Q: What does HSE give for RuCo2Ni (P-6m2) (remark: doubtful: it includes the strain energy of another functional's geometry)?
A: The formation energy is 0.1 eV/atom.

Task: estimate the PET-OMat-S (machine-learned potential) result for CoPS (Pmn21).
Answer: formation energy -0.6 eV/atom